First-principles data

formula, method, remark, result
ZnS(10-10) (P63mc) [4H polytype] grown on Cu2CdGeS4(010) (Pmn21), r²SCAN+rVV10, -, work of separation 0.554 J/m²; shortest distance across 2.30 Å; interface dipole 0.259 eV
Ta2N(11-2-1) (P-31m) grown on ZnTe(110) (F-43m), r²SCAN+rVV10, this method failed a lab check: work of separation, work of separation 1.67 J/m²
P4/mmm TiAlN2(001) [rock salt (100)] on P2/c InNbO4(110), r²SCAN+rVV10, this method failed a lab check: work of separation, work of separation 2.21 J/m²
Mg(10-11) (P63/mmc) grown on La2O3(110) (Ia-3), r²SCAN+rVV10, this method failed a lab check: work of separation, work of separation 0.980 J/m²
Fm-3m CaSe(100) on P63/mmc Na3As(0001), r²SCAN+rVV10, -, work of separation 0.506 J/m²; shortest distance across 2.74 Å; interface dipole 0.914 eV
Cmcm KCuO2(110) on P63/mmc MoS2(0001), r²SCAN+rVV10, -, work of separation 0.289 J/m²; shortest distance across 3.18 Å; interface dipole -0.871 eV
SrCl2(111) (Fm-3m) grown on Mg2Si(111) (Fm-3m), r²SCAN+rVV10, -, work of separation 0.364 J/m²; shortest distance across 2.61 Å; interface dipole -0.153 eV
"NiSb2(101) (Pnnm) grown on Cu(100) (Fm-3m), coincidence cell 4", r²SCAN+rVV10, -, work of separation 1.95 J/m²; shortest distance across 2.42 Å; contact potential 0.0960 eV
BaTe3(100) (P-421m) grown on Ba3Nb2O8(01-12) (R-3m), r²SCAN+rVV10, -, work of separation 0.702 J/m²; shortest distance across 2.50 Å; interface dipole 0.809 eV
SrGa4(103) (I4/mmm) grown on Cu(111) (Fm-3m), r²SCAN+rVV10, -, work of separation 2.24 J/m²; shortest distance across 2.41 Å; contact potential -0.905 eV
Ca4Bi2O(001) (I4/mmm) grown on Xe(100) (Fm-3m), r²SCAN+rVV10, -, work of separation 0.137 J/m²; shortest distance across 3.48 Å; interface dipole 0.329 eV
Si3N4(0001) (P63/m) grown on Si(111) (Fd-3m), r²SCAN+rVV10, -, work of separation 2.80 J/m²; shortest distance across 1.78 Å; interface dipole -0.429 eV
TmTl(110) (Pm-3m) grown on Ta(110) (Im-3m), r²SCAN+rVV10, -, work of separation 3.01 J/m²; shortest distance across 2.97 Å; contact potential -1.11 eV
RuO2(100) (P42/mnm) grown on TeO2(101) (P41212), r²SCAN+rVV10, this method failed a lab check: work of separation, work of separation 0.822 J/m²
W(110) coating on spinel-structured MgGa2O4(001), r²SCAN+rVV10, this method failed a lab check: a work of adhesion's change between two substrates, work of separation 1.36 J/m²; work of adhesion (at most twice the metal's surface energy) 1.36 J/m²; contact angle 131 degrees
TiS3(001) (P21/m) grown on In2O3(100) (Ia-3), r²SCAN+rVV10, -, work of separation 0.351 J/m²; shortest distance across 1.58 Å; interface dipole -0.504 eV
SrMnO3(100) (Pm-3m) grown on ZnO(11-20) (P63mc), r²SCAN+rVV10, -, work of separation 2.84 J/m²; shortest distance across 1.85 Å; interface dipole 0.502 eV
"Fd-3m C(100) on Pnma Ca2SiO4(110), fit 4", r²SCAN+rVV10, -, work of separation 0.222 J/m²; shortest distance across 2.79 Å; interface dipole 1.64 eV
"Ti2N(210) (P42/mnm) grown on W(100) (Im-3m), coincidence cell 3", r²SCAN+rVV10, -, work of separation 5.33 J/m²; shortest distance across 2.08 Å; contact potential -0.300 eV
Al(111) (Fm-3m) grown on InNbO4(110) (P2/c), r²SCAN+rVV10, this method failed a lab check: work of separation, work of separation 1.47 J/m²
TiAl3(101) (I4/mmm) grown on MgSb2O6(100) (P42/mnm), r²SCAN+rVV10, this method failed a lab check: work of separation, work of separation 3.74 J/m²
PdS(101) (P42/m) grown on SnO2(100) (P42/mnm), r²SCAN+rVV10, -, work of separation 0.826 J/m²; shortest distance across 2.07 Å; interface dipole -0.961 eV
Cmcm InBr(110) on F-43m GaAs(110), r²SCAN+rVV10, -, work of separation 0.503 J/m²; shortest distance across 2.49 Å; interface dipole -1.00 eV
Ta6S(001) (C2/c) grown on Au(111) (Fm-3m), r²SCAN+rVV10, -, work of separation 4.17 J/m²; shortest distance across 2.69 Å; contact potential -1.57 eV